Calculated properties

Task: estimate the MACE-MPA-0 (machine-learned potential) result for BaSrZr2O6 [P4/mmm] (1 + 1 superlattice).
Answer: volume per atom 15 Å3/atom

Q: What does PET-OMAD-S (machine-learned potential) give for CsSnBrICl [P4/mmm] (1 + 1 superlattice)?
A: The volume per atom is 39 Å3/atom.

Task: estimate the MACE-MPA-0 (machine-learned potential) result for NiPt2 [Fm-3m].
Answer: volume per atom 16 Å3/atom

Q: What does AM05 give for CsCl-type CsBr?
A: The volume per atom is 41 Å3/atom.